Simulation summary

r²SCAN predicts that Cr2MoVN4 (P3m1, #156) (+2.4% biaxial strain in the (0001) plane, other dimensions held) (remark: without LO-TO splitting) has an ω_max(Γ) of 600 1/cm.